Simulation summary

compound	symmetry	case	method	remark	result
Fe2Sb3	R-3c	-	r²SCAN+rVV10	doubtful	orbital moment of the most magnetic element 0.098 μB
VMn2Si	P4/mmm, No. 123	+3% biaxial strain in the (001) plane, other dimensions held	WC	-	orbital moment of the most magnetic element 0.017 μB; energy relative to the unstrained cell 33.84 meV/atom; mean in-plane stress, positive in tension 15.37 GPa